DFT results

According to DFT (LDA), BaCaHfZrO6 (I-4) (remark: doubtful: it includes the strain energy of another functional's geometry) has a BaCaZr₂O₆–BaCaHf₂O₆ mixing energy (I4̄2m endmembers as reference) of 0.149 meV/atom.